Computed values

| compound | space group | system | theory | result |
|---|---|---|---|---|
| tetragonal scandium indium aluminum nitride ScIn₂AlN₄ | P4̄2m, no. 111 | substitutional Hg on the Al site (Hg_Al), 1 out of 4 | HSE06+D3(BJ)-ATM | calculated widest gap in the density of states around EF 1.169 eV; calculated energy of the lowest unoccupied state relative to the highest occupied state 0.262 eV; total spin moment per cell 1 Bohr magnetons; max. atomic spin moment ms 0.166 Bohr magnetons |
| metacinnabar (mercuric sulfide) | - | (1 1 0) face, 8.3 Å thick film | r2SCAN+rVV10 | CBM depth below vacuum 4.8 eV |
| monoclinic SnSi₄Ge₁₁ | Pm, no. 6 | - | LDA | atomic volume 22 Å3/atom |
| rhombohedral palladium platinum telluride PdPtTe₂ | R3m, no. 160 | - | PET-MAD-S 1.6 (machine-learned potential) | bulk elastic modulus 51 GPa |